Computed values

Q: What does DD-r2SCAN give for a vanadium-on-aluminum substitution in rhombohedral lanthanum aluminum oxide (in its lowest form at each charge) (remark: rough, as the host's stress is far from linear; not checked against measurements)?
A: The pressure coefficient of the transition level's height above the valence band (+2/+1) is 7 meV/GPa and the pressure coefficient of the transition level's depth below the conduction band (+2/+1) is -16 meV/GPa.